DFT results

Calculations on SnSi4Ge2C3 (Imm2) with GFN1-xTB (tight binding) yield a volume of 15.6 Å³/atom.
Calculations on WP (#109) with optB88-vdW yield an average DOS within approximately ±0.4 eV of the Fermi level of 0.498 states/eV per atom.
With LDA, we obtain for a P$_{S}$ center (site 5 of 6) in HfNbSnS$_6$ (#156) (substituted fraction x = 1/24) an average DOS within approximately ±0.4 eV of the Fermi level of 0.234 states/eV per atom.
With PET-OMat-S+D3(BJ) (machine-learned potential), we obtain for a P$_{S}$ center (next to 3 Pt) in SnPtS$_2$Se$_2$ (#156) (substituted fraction x = 1/8) a ΔE$_{sub}$ of 0.65 eV.
Calculations on the (11-20) surface of TiHfCN (R3m) (7.9 Å film) with PBEsol yield an E$_{vac}$ − E$_F$ of 3.12 eV.
Calculations on ordered Cs$_{0.5}$Rb$_{0.5}$F (#123) with PBE yield an energy relative to the composition-weighted average of RbF and CsF in their Fm$\bar{3}$m forms of 13.73 meV/atom.
Calculations on ordered In$_{0.5}$Ga$_{0.5}$N (#8) with LDA (remark: doubtful: it includes the strain energy of another functional's geometry) yield a formation energy of -0.48 eV atom⁻¹.
Calculations on a sheet of ZrSnS2Se2 (Pm) (1 layer) with HSE03 yield a calculated minimum direct band gap of 0.947 eV.